Calculated properties

| formula | case | functional | remark | Gibbs energy of the product complex relative to the separated reactants (25 °C) [kJ/mol] |
|---|---|---|---|---|
| B–N bond rupture of B(NH2)(OH)–NHB(NH2)2, a boron nitride cluster model, by water-solvated HF | 1 M etchant, 3 more waters treated explicitly, associative channel | ωB97M-V/C-PCM//B3LYP-D4 | this method missed its lab check | -50.6 |
| the aqueous cleavage of the Si-N bond of Si(OH)3-NHSiH3 (a cluster model of silicon nitride) by HF2⁻ | no further explicit waters, etchant at 1 mol/L, associative path | LC-ωPBE-D3(BJ)/SMD//B3LYP-D4 | this method missed its lab check; with so few waters the separated reactants lie too high, so the etchant seems too reactive | -33.7 |
| HF/H3PO4 cleavage of the Si-O bond in Si(OH)2F-OH in water | 1 M pre-complexed etchant, +3 explicit H2O, associative route | PBE0-D3(BJ)/SMD//B3LYP-D4 | this method missed its lab check | -6.7 |
| the aqueous cleavage of the Si-N bond of Si(OSiH3)2(NH2)-NHSiH3 (a cluster model of silicon oxynitride) by F⁻ with NH4⁺ | 3 further explicit waters, etchant at 1 mol/L, its parts already together, associative path | PBE0-D3(BJ)/SMD//B3LYP-D4 | this method missed its lab check | -21.4 |